cubic Laves phase HfMo₂; r2SCAN + spin-orbit coupling (remark: not checked against measurements); squared Drude plasma energy 26.1 eV²
CH₂CHCHCH₂/Mo(110); optB88-vdW//rev-vdW-DF2 (remark: the same calculation in rev-vdW-DF2 missed its lab check on binding energies); harmonic ΔG_ads at 200 °C, 10 Pa -1.38 eV; harmonic ΔG_ads at 300 °C, 10 Pa -1.09 eV; harmonic ΔG_ads at 400 °C, 10 Pa -0.80 eV
amorphous In-Zn-O with In:Zn = 1:3, O atom (bonded to 2 In and 2 Zn at 1.98 to 2.30 Å), defect-free, quenched sample 3; LAK on r2SCAN geometries (remark: such values missed their lab check; a learned potential made the glass); ¹⁷O quadrupolar coupling constant C_Q -2.70 MHz
gas-phase dissociative ionization e⁻ + CoCl2(NMe3) → CoCl(NMe3)⁺ + Cl + 2 e⁻; PBE0-D3(BJ)//ωB97X-D3(BJ) (remark: not checked against measurements); thermodynamic energy threshold E_thr at 0 K 10.67 eV